Computed values

| Crystal | Symmetry | Case | Functional | Remark | Result |
|---|---|---|---|---|---|
| ferroelectric orthorhombic hafnium oxide | - | N$_\text{O}$-Sr$_\text{Hf}$ associate, charge +2, at a 3-fold site of O, C1 symmetry, local vibrational mode: the highest of 2 | r²SCAN | its lab check passed, but had no case like this | harmonic wavenumber shift Δν for ¹⁵N-for-¹⁴N substitution at the defect's nitrogen atom -21.5 cm-1; Δω$_{harm}$ (¹⁶O → ¹⁸O at an O site 1.35 Å from the defect N) -17.6 cm-1 |
| organosilicate glass (SiCOH) with one methyl group to each Si (modelled as Si22C22O33H66) | - | reaction Si-CH3 + CH3OH → Si-OCH3 + CH4 of one molecule with one Si-CH3 bond, at one 1.84 Å bond picked as typical, with the attacked Si bonded to 3 O and 1 C, and the leaving C to 3 H and 1 Si at angles of 110°, 111° and 112° to the bond | r2SCAN on r2SCAN+rVV10 geometries | not checked against measurements; the glass is a bond-switching model | insertion energy of the intact molecule from the gas phase to a site beside the bond in the empty glass 0.26 eV |
| bare, unpassivated amorphous Al$_2$O$_3$ | - | surface O atom (bonded to 2 Al, and to Ga of the adsorbate; level with the adsorbate-free surface's top heavy atom) beside intact adsorbed GaMe3, coverage = 0.90/nm2 | r2SCAN+rVV10 | one small patch, and a learned potential made the glass; partly dissociated, with a bond stretched by over 18%; at best metastable, as a reacted form is lower | minimum bond distance r$_{min}$(O–Al) 1.78 angstrom; length of the longest oxygen–aluminum bond 1.83 angstrom; oxygen–gallium bond distance to the adsorbate 1.91 angstrom |
| the reaction Ir(CH2CHCH2)3* → Ir(CH2CHCH2)2(CH2CHCH)* + H* on Ir(211) precovered with 7.7 O per nm² | - | 1.82 nm² cell | RPBE//rev-vdW-DF2 | - | intrinsic activation energy of the surface step, from the adsorbed reactant 2.31 eV; E$_{TS}$ relative to the gas-phase reactant 2.21 eV |
| a single Mg adatom on bare GaAs(110) | - | - | transition-state theory on r2SCAN+rVV10 | this method missed its lab check on barriers; a lower route may have been missed | single-path hopping rate in the second most favourable direction at 25 °C 8e-09 s⁻¹; single-path hopping rate in the second most favourable direction at 100 °C 0.00012 s⁻¹; single-path hopping rate in the second most favourable direction at 250 °C 7.1 s⁻¹; single-path hopping rate in the second most favourable direction at 400 °C 3100 s⁻¹ |
| molybdenum | Im$\bar{3}$m | ordered P-for-Mo substitution (1 per 16 Mo sites), Mo$_{15}$P cell in Pm-3m, no net charge, uniaxial-stress tension in [100], other stress components zero | RPBE | - | true stress at 12.5% tensile strain 21.7 GPa; true stress at 13.8% tensile strain 21.5 GPa; true stress at 15% tensile strain 20.5 GPa |
| O vacancy with added OH near the interface of nitrided SiO2 on the polar faces of 4H-SiC | - | depth 0.9 Å in the nitrided amorphous SiO$_2$ from interface 1 with the Si-face (0001) 4H-SiC | HSE | one site in one model; a lower structure may be missing; not checked against measurements | passivation reaction energy (negative if exothermic) exchanging atoms with H2 molecules and O2 molecules (Fermi level at mid-gap of 4H-SiC) -4.40 eV; H$_2$O-based passivation reaction energy with 1/2 H$_2$ by-product (negative if exothermic), Fermi energy at mid-gap of 4H-SiC -1.78 eV |
| scandium trialuminide | Pm$\bar{3}$m | L12 structure, confined uniaxial strain perpendicular to (111), laterally clamped cell | r²SCAN | - | in-plane normal stress in the [1$\bar{1}$0] direction at the highest stress (tensile positive, compressive negative) 3.44 GPa; normal stress along the in-plane direction transverse to [1$\bar{1}$0] at the highest stress (tensile positive, compressive negative) 3.44 GPa; d$_{min}$(Al–Al) at peak stress (neighbor pairs of the unstrained lattice) 2.89 angstrom; largest separation of initially neighboring aluminum atoms at the highest stress reached 3.24 angstrom; shortest interatomic distance d(Al–Sc) at the highest stress for pairs that were neighbours before straining 2.89 angstrom; longest Al-Sc distance at maximum stress among pairs that are neighbours in the undeformed lattice 3.24 angstrom |
| one H atom on free-standing pristine monolayer 1H-MoS2 | - | at the transition state for passing through | r2SCAN+rVV10 | - | largest harmonic wavenumber from the guest-only partial Hessian (sheet frozen) 1620 cm-1; 2nd largest harmonic wavenumber from the guest-only partial Hessian (sheet frozen) 944 cm-1; 3rd-highest guest vibrational wavenumber in the frozen-sheet harmonic approximation, imaginary as negative -314 cm-1 |
| amorphous ternary oxide containing gallium and zinc in a mole ratio of 1 to 2 | - | Ga atom (bonded to 4 O; 3.87 Å from the defect) at interstitial H (charge -1; as H on metal; nearest metals Zn at 1.6 Å, Zn at 1.8 Å, Ga at 3.2 Å, Ga at 3.4 Å and Zn at 3.5 Å) | LAK on r2SCAN geometries | such values missed their lab check; a learned potential made the glass; usually not the lowest form at this charge; includes a lasting rearrangement of the glass | C_Q(⁷¹Ga) 14.3 MHz |
| iron disilicide | P4/mmm | disorder due to antisite defects, degree of long-range order 0.74 on a scale from 0 (random) to 1 (ordered), ferromagnetic initial guess | GGA-PBEsol | not fully relaxed | rms displacement u$_{rms}$ of atoms from their lattice sites 0.29 angstrom; ε₁,max over all cells, relative to the perfect crystal at equal volume, ±2 points 2.8 % |
| atomic H on IrSi(011) (axes b < a < c, Si-terminated) precovered with 4.4 PF$_3$ per square nanometre | - | slab cell with a surface area of 1.57 nm² | optB88-vdW//rev-vdW-DF2 | the same calculation in rev-vdW-DF2 missed its lab check on clean surfaces | E$_{form}$ (ref. H$_2$(g)) -0.29 eV; adsorption energy relative to that on the clean surface (positive = destabilized) 0.00 eV |
| clean Ru(0001) single-crystal surface | - | ordered monolayer of the phosphonic acid C6H6F9O3P (R-PO(OH)2 → RPO3H* + ½ H2, R = 1H,1H,2H,2H-perfluorohexyl), 2.27 molecules/nm², 1 per cell | optB88-vdW on rev-vdW-DF2 geometries | not checked against measurements; noisy by about 0.05 eV | substrate work function before coating 5.32 eV |
| vapor-phase H$_2$S addition to MoO$_2$Br$_2$ producing MoO(OH)(SH)Br$_2$ | - | - | transition-state theory with Eckart tunneling on PW6B95-D3(BJ)//ωB97X-D3(BJ) | not checked against measurements; may be far slower at low pressure | log₁₀ of the rate coefficient in cm³ molecule⁻¹ s⁻¹ at 100 °C in the high-pressure limit -25.0; log₁₀ of the rate coefficient in cm³ molecule⁻¹ s⁻¹ at 200 °C in the high-pressure limit -22.8; log₁₀ of the rate coefficient in cm³ molecule⁻¹ s⁻¹ at 300 °C in the high-pressure limit -21.2; log₁₀ of the rate coefficient in cm³ molecule⁻¹ s⁻¹ at 400 °C in the high-pressure limit -20.0 |
| regular Si-Si bond near the interface of SiO$_2$ on relaxed Si$_{0.25}$Ge$_{0.75}$(001) | - | 0.7 angstroms inside the Si$_{0.25}$Ge$_{0.75}$ from interface 2 | TASK | one site in one model; shallow levels aren't counted | q (E$_{VBM}$ ≤ E$_F$ ≤ E$_{CBM}$, Si$_{0.25}$Ge$_{0.75}$) 0.00 e |
| Si-H scission in the SiGe cluster model SiH$_2$(GeH$_3$)-H by HF in the presence of H$_3$O⁺ in water | - | 3 additional explicit water molecules, 1 M preassociated etchant, direct pathway without adduct formation | ωB97M-V/SMD//B3LYP-D4 | this method missed its lab check | reactant complex (RC) electronic energy relative to infinitely separated reactants -18.5 kJ mol⁻¹; electronic energy of the transition state relative to the separated reactants, Si-F forms, Si-H breaks and 3 H transfers 45.0 kJ mol⁻¹; ΔE$_{el}$(separated reactants → product complex) -79.9 kJ mol⁻¹ |
| HCOOH* → CHOH* + O* step on rhodium(111) carrying 2.5 preadsorbed N,N'-dimethylacetamidinate (Me-amd) ligands per nm² | - | 1.57 nm² cell, Me-amd: N,N'-dimethylacetamidinate | rev-vdW-DF2 | not checked against measurements | reaction energy with each species adsorbed separately 0.19 eV |
| hydroxyl-terminated wurtzite ZnO(0001) with bridging OH at a surface density of 5.6 nm⁻² | - | C atom (in C2H5O; bonded to 3 H and C) of the adsorbed product of the step OH* + EtOH → OEt* + H2O, coverage = 0.92/nm2 | HSE06 ΔSCF on r2SCAN+rVV10 geometries | not checked against measurements; the slab has an unscreened polarization field; the product may have lower forms | C 1s binding energy shift referenced to gas-phase ethanol (C bonded to 3 H and C) -1.81 eV |
| niobium carbide | Fm$\bar{3}$m | Na diffusion by exchange with a vacancy, substitutional on the Nb site, paired with V_Nb | PBEsol on r2SCAN geometries | the same calculation in r2SCAN missed its lab check; the ideal crystal is unstable in this method; an upper bound | E$_a$ for diffusion at constant c$_v$ 4.43 eV |
| bare (10$\bar{1}$0) face of AlN | - | As atom (bonded to 3 H, and to Al of the surface) of intact adsorbed AsH3, coverage = 1.08/nm2 | r2SCAN ΔSCF on r2SCAN+rVV10 geometries | not checked against measurements; at best metastable, as a reacted form is lower | As 3d5/2 CLS relative to As coordinated to 3 H in an isolated AsH$_3$ molecule -0.46 eV; As 3d5/2 initial-state shift vs. As bound to 3 H in AsH$_3$(g) 1.41 eV; final-state term of ΔBE(As 3d5/2) vs. gas-phase AsH$_3$ (reference As bonded to 3 H) -1.87 eV |
| oxygen vacancy in amorphous In–Ga–Zn–O (In:Ga:Zn = 1:3:2) | - | site average | HSE | a learned potential made the glass; not checked against measurements; the RPA puts such levels lower in energy | E$_c$ − ε(2+/0) 0.27 eV; E$_C$ − ε(+2/0) after any downhill hop in each charge state 0.13 eV |
| HfO$_2$ (polar orthorhombic Pca2₁) doped with Al on 12.5% of the cation sublattice and charge-balanced by vacancies on 3.12% of O sites | - | Hf$_{28}$Al$_4$O$_{62}$ SQS (one configuration), (111) film strained biaxially by 0%, collective polarization reversal with role reversal of polar and spacer layers | DFT-LDA | not checked against measurements; a more distorted form of the stress-free polar phase is lower; another path to the same state is lower | switching barrier E$_b$ 15.2 meV per formula unit |
| a shorted capacitor of polar (Pca21) HfO2 (001) between Pt(110) electrodes | - | 8 cation planes thick, fcc Pt strained to fit the film, abrupt single-domain model, polarization counted from cubic fluorite, polarized from bottom to top, with one O moved from the film's outermost layer into the electrode at the top interface, one per 79 Å², neutral cell | PBEsol with a finer k-mesh on r2SCAN+rVV10 geometries | the same calculation in r2SCAN+rVV10 missed its lab check; the electrode is strained by up to 6.2%; an electrode reconstructed; the defect may be spread over several sites | energy cost of moving the O atom from the film into the electrode 3.71 eV |
| bond scission of adsorbed CFO that gives CO* and F* on platinum (111) | - | - | optB88-vdW//rev-vdW-DF2 | not checked against measurements | reaction energy with each species adsorbed separately -0.14 eV |
| amorphous ternary oxide containing gallium and zinc in a mole ratio of 1 to 1 | - | O atom (neighbours Ga at 1.89 Å (which has 4 O), Ga at 1.90 Å (4 O), Ga at 1.99 Å (4 O), Zn at 2.48 Å (4 O); 2.62 Å from the defect) at an O vacancy (charge +2; the missing O was bonded to 1 Ga and 3 Zn; nearest metals Ga at 2.2 Å, Zn at 2.7 Å, Zn at 2.8 Å, Zn at 2.8 Å and Zn at 3.1 Å) | r²SCAN | not checked against measurements; a learned potential made the glass; includes a lasting rearrangement of the glass; without the cell's charged background, about 0.2 eV higher per unit of positive charge; with the core hole its sign may differ | initial-state contribution to the O 1s binding energy shift from the average over O atoms in the defect-free film 1.33 eV; change in the atom's initial-state O 1s binding energy on introducing the defect 1.03 eV |
| quartz (silica) | P3$_2$21 | Ga$_\text{Si}$-Zr$_\text{Si}$ associate, charge 0, spin 1/2, about C1 symmetry, nucleus: Si with 4 O at 1.60 to 1.62 Å, 4.84 Å from the atom with the most spin | HSE | HSE06, which gave the structure, may spread the hole too far | ∫(ρ↑ − ρ↓) dV over the atom's Voronoi cell 0.000 electrons |
| amorphous ternary oxide containing gallium and zinc in a mole ratio of 1 to 5 | - | O atom (neighbours Ga at 1.82 Å (which has 4 O), Zn at 1.93 Å (4 O), Zn at 1.96 Å (3 O); 2.5 Å from the defect) at an O vacancy (charge 0; the missing O was bonded to 1 Ga and 3 Zn; nearest metals Zn at 1.5 Å, Zn at 1.6 Å, Zn at 1.6 Å, Ga at 2.6 Å and Zn at 3.2 Å), 1 eV broadening applied, energy calibrant: measured ZnO peak | LAK with a full core hole on r2SCAN geometries | not checked against measurements; a learned potential made the glass | O K-edge XAS peak cross-section (1st of 4 peaks) 0.76 Mb; σ$_{abs}$ at O K-edge peak 2 of 4 0.80 Mb; oxygen K-edge X-ray absorption cross section at peak 3 of 4 0.46 Mb; σ$_{peak}$ (O K-edge, peak 4 of 4) 0.42 Mb |
| zirconium nitride | Fm$\bar{3}$m | uniaxial strain ⊥ (110), zero transverse strain | r²SCAN | past the first instability in r2SCAN | relative change in volume ΔV/V$_0$ under 36% tensile strain 36.0 % |
| amorphous In-Ga-Zn-O (In:Ga:Zn = 4:1:1) | - | O atom (bonded to 3 In and 1 Ga at 1.93 to 2.26 Å), defect-free quenched configuration #5 | HSE06 on r2SCAN geometries | such values missed their lab check; a learned potential made the glass | ¹⁷O quadrupolar coupling constant C_Q -2.42 MHz |
| Ti$_2$AlC | P6$_3$/mmc | Fe$_\text{Al}$ defect | RPBE on r2SCAN geometries | not checked against measurements | dissolution energy of Fe with elemental bulk Fe and Al as reference states 1.87 eV |
| breaking of the Ge-O bond in a cluster model of GeO$_2$, Ge(OGeH$_3$)(OH)$_2$-OGeH$_3$, on reaction with OH⁻ in the aqueous phase | - | explicit solvation by 3 further H2O, 1 mol dm⁻³ etchant, by an associative mechanism | LC-ωPBE-D3(BJ)/SMD//B3LYP-D4 | this method missed its lab check | effective activation Gibbs energy at 25 °C (maximum rise above the lowest preceding minimum, reactants included) 37.6 kJ mol⁻¹; log₁₀(k$_{TST}$/s⁻¹) per bond (25 °C, [etchant] = 1 M) 6.2 |
| amorphous ternary oxide containing indium and gallium in a mole ratio of 1 to 2 | - | Ga atom (bonded to 4 O; 3.92 Å from the defect) at interstitial H (charge -1; as H on metal; nearest metals Ga at 1.7 Å, Ga at 1.9 Å, In at 3.3 Å, Ga at 3.4 Å and Ga at 3.4 Å) | HSE06 on r2SCAN geometries | such values missed their lab check; a learned potential made the glass; usually not the lowest form at this charge | C_Q(⁷¹Ga) -8.3 MHz |